Computed values

Compound; Symmetry; System; Theory; Remark; Substitution energy [eV]
Ge5N8Si; R-3m, no. 166; S substituting for N (next to 4 Ge), 1 in 16; TPSS; doubtful: it includes the strain energy of another functional's geometry; 3.3